At the r2SCAN-L level, an Al substitutional on Co in CoAuSn₆ [R3̄, No. 148] (1 in 4) shows a density of states within about 0.4 eV of the Fermi level of 0.472 states/eV per atom.

According to hybrid DFT (HSE06), the (112̄0) surface plane of RhCoNiAl₃ [P3m1, No. 156] (6.1 Å film) has a calculated band gap of 0.00 eV.

According to PET-OMat-S (machine-learned potential), CoRh₃Cu₄Al₈ [Imm2, No. 44] has a volume of 13.3 Å³ per atom.

According to hybrid DFT (HSE06), a neutral Se-site vacancy (site 1 of 4) in Cd₅HgSe₄Te₂ [Cm, No. 8] (36-atom cell) has a calculated widest gap near the Fermi level of 1.423 eV and a calculated gap between filled and empty levels of 1.423 eV.

According to r2SCAN+rVV10, PdSeICl [P1̄, No. 2] has a formation energy of -0.48 eV per atom.

At the GFN1-xTB (tight binding) level, a Sc substitutional on Zr (site 2 of 3) in Zr₂S₃ [R3̄, No. 148] (1 in 16) shows a density of states within about 0.4 eV of the Fermi level of 2.736 states/eV per atom.

At the DFT (r2SCAN) level, a Mo substitutional on Hf in HfTi₅C₃ [C2/m, No. 12] (1 in 4) shows a density of states within about 0.4 eV of the Fermi level of 0.583 states/eV per atom.

According to DFT (r2SCAN), the (11-20) surface of CrRu3 [P-6m2] (4.0 Å film) has a surface energy of 3.04 J/m².

At the DFT (PBEsol) level, a neutral As-site vacancy (site 4 of 7) in In₄GaAl₂As₇ [Cm, No. 8] (42-atom cell, from the pure elements) (remark: doubtful) shows a formation energy of 2.48 eV.

According to WC, a Nb substitutional on Mo in α-MoB₂ (25% Nb) has a density of states within about 0.4 eV of the Fermi level of 0.443 states/eV per atom.

At the DFT (r2SCAN) level, the (110) surface plane of ZrPd₂In [P4/mmm, No. 123] (7.2 Å film) shows a work function of 4.21 eV.

According to DFT (r2SCAN), the (001) surface of pyrite-type FeTe2 [Pa-3] (6.2 Å film) has a mean distance to the nearest neighbour of 2.507 Å, a distance between the film's outermost nuclei of 4.681 Å and a shortest distance between two atoms of 2.506 Å.

According to r2SCAN+rVV10, VCo₇ [Fm3̄m, No. 225] (remark: doubtful) has a density of states within about 0.4 eV of the Fermi level of 0.825 states/eV per atom, a spin polarisation near the Fermi level of -67.86 % and a largest spin moment on one atom of 2.045 μB.

At the DFT (r2SCAN) level, the (110) surface plane of FePt₄Zn [P4/mmm, No. 123] (3.9 Å film) shows a work function of 5.22 eV.

At the DFT (r2SCAN) level, a Cu substitutional on Sn (site 1 of 2) in PbSn₃Te₄ [Cmmm, No. 65] (1 in 12) shows a lattice constant a of 8.976 Å, a lattice constant b of 12.91 Å, a lattice constant c of 4.536 Å, a mean distance from the doped site to its 6 nearest neighbours of 3.073 Å and a change in volume per atom of -0.377 %.

According to DFT (r2SCAN), Na substituting for Au in A15 Ta3Au [Pm-3n] (1 in 8) has a density of states within about 0.4 eV of the Fermi level of 1.028 states/eV per atom.